* monoclinic HfO2 (P21/c), Pd on Hf's site, charge +2, spin 1, about C1 symmetry, nucleus: Pd with 6 O at 1.94 to 2.10 Å, part of the defect, 2.0 Å from the atom with the most spin: PBEsol on HSE06 geometries net spin within the atom's Voronoi cell 0.151 electrons
* clean wurtzite ZnO(10$\bar{1}$0) surface, recoil ejection of Zn from the surface, kick 25° from the outward normal at a random open azimuth to the Zn atom, which has 3 Zn-O bonds to the surface and lies 0.34 Å below the highest atom, 1.34 nm² cell at 0 K, one trajectory after a recoil of 9.671 eV: r2SCAN molecular dynamics normal component of the Zn kinetic energy after 11.55 fs 7.31 eV, normal component of the Zn kinetic energy after 22.68 fs 5.74 eV, normal component of the Zn kinetic energy after 35.76 fs 3.81 eV, normal component of the Zn kinetic energy after 51.78 fs 2.49 eV, normal component of the Zn kinetic energy after 72.76 fs 1.36 eV, normal component of the Zn kinetic energy after 102.76 fs 0.71 eV